* defect stannite ZnGa2Se4 [I-42m]: a fit to the RPA's screening (on r²SCAN's bands) inverse screening radius 1.21 Å⁻¹